Simulation summary

With HSE06 on r2SCAN geometries, we obtain for an O atom (bonded to 2 Ga and 2 Zn; 2.83 Å from the defect) at interstitial H (charge -1; as H on metal; nearest metals Zn at 1.7 Å, Ga at 1.8 Å, Zn at 2.7 Å, Ga at 2.9 Å and Zn at 3.0 Å) in amorphous InGaZnO4 (remark: such values missed their lab check; a learned potential made the glass; usually not the lowest form at this charge) an oxygen-17 quadrupolar coupling C_Q of 4.41 MHz.